First-principles data

DFT-PBEsol predicts that In₂Ga₃Al₃N₈ (Pm, monoclinic) has a mh* (harmonic average over directions) of 0.599 mₑ.

DFT-r2SCAN predicts that lead zirconate titanate 50/50 (Pmm2, orthorhombic) has a calculated minimum direct energy gap of 2.737 eV.

DFT-PBEsol predicts that WCoGe (P6̄2m, hexagonal) has a spin polarization near the Fermi level of -19.77 % and a highest spin magnetic moment among all atomic sites of 0.508 μB.

DFT-PBEsol gives KScO₂ (R3̄m, rhombohedral) (remark: without LO-TO splitting) a maximum zone-center phonon frequency (no LO-TO splitting) of 520 cm⁻¹.

r²SCAN+rVV10 gives Pb₃S₂Te (I4/mmm, tetragonal) (-0.5% uniaxial deformation along [001]) a strain energy per atom of 0.303 meV/atom and an axial stress under uniaxial loading (tensile positive) of -0.677 GPa.

DFT-PBEsol predicts that Sn3Sb2Te6 (C2/m) (+1.5% biaxial strain in the (010) plane, other dimensions held) has a N(E) within ~0.4 eV of EF of 0.350 states/eV per atom, a strain energy per atom of 4.542 meV/atom and a mean in-plane normal stress in the tension-positive convention of 1.520 GPa.

DFT-PBEsol gives BaSrHf2O6 (P4/mmm) (+0.5% biaxial strain in the (110) plane) a calculated band-gap energy of 3.53 eV.

DFT-HSE06 predicts that a two-dimensional crystal of ordered W₀.₅Mo₀.₅S₂ has a calculated band-gap energy of 2.24 eV.

DFT-PBE gives YGaAl4N6 (Cm) (+1.5% biaxial strain in the (100) plane) an electron effective mass m* of 0.26 mₑ.

DFT-r2SCAN predicts that Ir₂PtNi (Pmmm, orthorhombic) has a N(E) within ~0.2 eV of EF of 1.185 states/eV per atom and an average Fermi velocity of 3.215 10⁵ m/s.

DFT-r2SCAN gives Ba₂HfRuO₆ (P4/mmm, tetragonal) (under biaxial strain of -1.6% in the (001) plane) (remark: not the ground state) an atomic volume of 13.4 Å^3/atom.

DFT-PBEsol predicts that a two-dimensional crystal of ordered SnS₀.₅Se₀.₅ (+3.2% in-plane uniaxial strain perpendicular to the shortest lattice vector, other dimensions fixed) has an EA of 3.54 eV.

DFT-PBE predicts that IrPdGe₂ (Pmc2₁, orthorhombic) has an enthalpy of formation of -0.41 eV per atom.

MACE-MPA-0 (machine-learned potential) gives Li₂PBiO₆ (R3, rhombohedral) an elastic stiffness coefficient c44 of 6.31 GPa and a Hill-averaged Poisson ratio of 0.315.

r²SCAN+rVV10 gives WSnS₃Te (P2₁/m, monoclinic) a N(E) within ~0.4 eV of EF of 0.286 states/eV per atom.

HSE06@PBE predicts that HgPNI₂ (Amm2, orthorhombic) (at 2 gigapascals) has a calculated band-gap energy of 1.61 eV.

PET-MAD-S 1.6 (machine-learned potential) gives SnSi₂ (P3m1, trigonal) an atomic volume of 24.8 Å^3/atom.

DFT-PBEsol gives MnCo₂ (Fd3̄m, cubic) a lowest ω_opt(Γ) (< 0 if imaginary) of 146.6 cm⁻¹.

DFT-PBE gives Sr₂TiSnO₆ (I4/m, tetragonal) (+2% uniaxial deformation along [001]) a lattice parameter a of 5.622 Å, a c-axis lattice parameter of 8.279 Å, a ρ of 5.557 g/cm³, a mean nearest-neighbour (NN) spacing of 2.122 Å, a smallest first-neighbour distance of strontium of 2.637 Å and a distance from strontium to the furthest atom in its first coordination sphere of 3.127 Å.

DFT-PBEsol gives W₂MoO₉ (Cmmm, orthorhombic) (uniaxially strained by +1.5% along [001], zero transverse strain) (remark: doubtful: the gap is so narrow that the bands may be inverted) an electron effective mass m* of 0.22 mₑ.

PBE+U predicts that NiZn3Fe8O16 (Pmm2) has a highest spin magnetic moment among all atomic sites of 4.290 μB.

DFT-PBEsol gives RbKO (P4/nmm) a lattice parameter a of 4.611 Å, a c-axis lattice parameter of 6.633 Å, a ρ of 3.310 g/cm³ and a mean nearest-neighbour (NN) spacing of 2.551 Å.

revPBE predicts that MgSnSe₂ (P4/mmm, tetragonal) has an enthalpy of formation of -0.70 eV per atom.

PBEsol0 predicts that InSb3Te6 (R3m) (remark: doubtful: the step to a band edge, which was taken from another method's bands, may not hold here) has a calculated band-gap energy of 0.54 eV.